DFT results

At the r2SCAN meta-GGA level, a Sb substitutional on Sn in antiperovskite SnCa3O (substitution level 1/8) shows a lattice parameter a of 4.813 Å, an average distance from the dopant site to its 12 nearest neighbors of 3.431 Å and a relative change in volume per atom of -0.323 %.
At the r2SCAN meta-GGA level, Mg2LaAs2 (space group P-3m1) shows a lattice parameter a of 4.374 Å and a cell parameter along the c axis of 7.277 Å.
At the r2SCAN meta-GGA level, a P substitutional on Se (site 2 of 2) in ordered Cd0.5Zn0.5S0.25Se0.75 (space group Amm2) (substitution level 1/12) shows a lattice parameter a of 4.046 Å, a cell length b of 8.203 Å, a cell parameter along the c axis of 11.84 Å, an average distance from the dopant site to its 4 nearest neighbors of 2.415 Å and a relative change in volume per atom of -0.849 %.
At the HSE06 hybrid DFT level, ordered ScTa0.5Nb0.5O4 (space group C2) shows a lattice parameter a of 6.768 Å, a cell length b of 10.60 Å and a cell parameter along the c axis of 4.923 Å.
At the GGA-PBEsol level, a vanadium substitutional on Zr in Ga2PtZr2 (space group P4/mbm) (substitution level 1/12) shows a lattice parameter a of 6.470 Å, a cell parameter along the c axis of 4.118 Å, an average distance from the dopant site to its 15 nearest neighbors of 3.044 Å and a relative change in volume per atom of -1.199 %.
According to r2SCAN meta-GGA, Zr2TaGe2 (space group P4/mbm) has a lattice parameter a of 6.969 Å and a cell parameter along the c axis of 3.781 Å.
According to r²SCAN+D3(BJ), a Se substitutional on S (site 3 of 5) in PtSn4S10 (space group P-3m1) (substitution level 1/30) has a lattice parameter a of 3.639 Å, a cell parameter along the c axis of 29.02 Å, an average distance from the dopant site to its 3 nearest neighbors of 2.670 Å and a relative change in volume per atom of 0.480 %.
At the r2SCAN meta-GGA level, S substituting for N in Li3N (space group P6/mmm) (1 in 8) shows a lattice parameter a of 3.669 Å, a cell parameter along the c axis of 3.985 Å and an average distance from the dopant site to its 8 nearest neighbors of 2.294 Å.
According to r2SCAN meta-GGA, TiZrAs (space group I4/mmm) has a lattice parameter a of 3.779 Å, a cell parameter along the c axis of 14.86 Å, a density of 6.696 g cm⁻³, an average nearest-neighbour interatomic distance of 2.713 Å and a mean bond length at the Zr site for 5-fold coordination of 2.788 Å. Measurements on it find a = 3.793, c = 14.802 Å (La2Sb type).
At the r2SCAN meta-GGA level, a Bi substitutional on Ge in MgSrGe (space group Pnma) (substitution level 1/8) shows a lattice parameter a of 7.837 Å, a cell length b of 4.619 Å, a cell parameter along the c axis of 8.810 Å, an average distance from the dopant site to its 9 nearest neighbors of 3.261 Å and a relative change in volume per atom of 3.130 %.
At the r2SCAN meta-GGA level, Zn2SrP2 (space group I4/mmm) shows a lattice parameter a of 3.924 Å and a cell parameter along the c axis of 13.00 Å.
According to r2SCAN meta-GGA, F substituting for O (next to 3 Cr and 1 Fe) in MgFeCr3AlO8 (space group R3m) (1 in 16) (remark: not the ground state) has a lattice parameter a of 5.922 Å, a cell parameter along the c axis of 14.24 Å, an average distance from the dopant site to its 4 nearest neighbors of 2.101 Å and a relative change in volume per atom of 0.875 %.
At the r2SCAN meta-GGA level, a Ge substitutional on Si in AuPdSrSi2 (space group I-4m2) (substitution level 1/10) shows a lattice parameter a of 4.391 Å, a cell parameter along the c axis of 9.995 Å, an average distance from the dopant site to its 5 nearest neighbors of 2.633 Å and a relative change in volume per atom of 0.861 %.
At the r2SCAN meta-GGA level, O substituting for N in Ba2NH (space group R3m) (1 in 7) shows a lattice parameter a of 3.923 Å, a cell parameter along the c axis of 20.98 Å, an average distance from the dopant site to its 6 nearest neighbors of 2.745 Å and a relative change in volume per atom of -1.126 %.
According to r2SCAN meta-GGA, Au4Sc2MgSr (space group R-3m) has a lattice parameter a of 4.697 Å and a cell parameter along the c axis of 27.50 Å.
According to GGA-PBEsol, Sr substituting for Ba in Ba2Zn2SiSn (space group P-6m2) (1 in 8) has a lattice parameter a of 4.465 Å, a cell parameter along the c axis of 9.699 Å, an average distance from the dopant site to its 12 nearest neighbors of 3.511 Å and a relative change in volume per atom of -1.242 %.
According to r2SCAN meta-GGA, Sn2Ge5 (space group P1) has a lattice parameter a of 4.199 Å, a cell length b of 9.390 Å and a cell parameter along the c axis of 10.28 Å.
According to HSE06 hybrid DFT, ordered In0.4Al0.6P0.8Sb0.2 (space group Cm) has a lattice parameter a of 13.43 Å, a cell length b of 4.089 Å, a cell parameter along the c axis of 9.978 Å, a density of 3.857 g cm⁻³, an average nearest-neighbour interatomic distance of 2.431 Å and a lattice angle β of the conventional cell of 119.1 °.
At the r2SCAN meta-GGA level, Cd substituting for Zr in rock-salt ZrC (space group Fm-3m) (25% Cd) shows a lattice parameter a of 4.734 Å, an average distance from the dopant site to its 6 nearest neighbors of 2.367 Å and a relative change in volume per atom of 1.456 %.
At the r²SCAN+rVV10 level, ordered GeS0.375Se0.375Te0.25 (space group Cm) shows a lattice parameter a of 9.185 Å, a cell length b of 7.627 Å, a cell parameter along the c axis of 11.08 Å, a density of 5.001 g cm⁻³, an average nearest-neighbour interatomic distance of 2.516 Å and a lattice angle β of the conventional cell of 90.18 °.
According to r2SCAN meta-GGA, Ag4Cu (space group R-3m) has a lattice parameter a of 2.857 Å, a cell parameter along the c axis of 34.40 Å, a density of 10.14 g cm⁻³, an average nearest-neighbour interatomic distance of 2.756 Å and a minimum interatomic distance of 2.688 Å.
At the r2SCAN meta-GGA level, ordered AlP0.5As0.25Sb0.25 (space group Amm2) shows a lattice parameter a of 4.029 Å, a cell length b of 8.064 Å and a cell parameter along the c axis of 11.41 Å.
According to r2SCAN meta-GGA, Al2PdPtBa (space group Cmme) has a lattice parameter a of 6.372 Å, a cell length b of 6.374 Å, a cell parameter along the c axis of 10.39 Å, a density of 7.755 g cm⁻³, an average nearest-neighbour interatomic distance of 2.740 Å and a minimum interatomic distance of 2.552 Å.
At the r2SCAN meta-GGA level, Mg substituting for Li in LiNb3O8 (space group Cm) (1 in 4) shows a lattice parameter a of 12.98 Å, a cell length b of 3.842 Å, a cell parameter along the c axis of 6.741 Å, an average distance from the dopant site to its 4 nearest neighbors of 2.040 Å and a relative change in volume per atom of 0.267 %.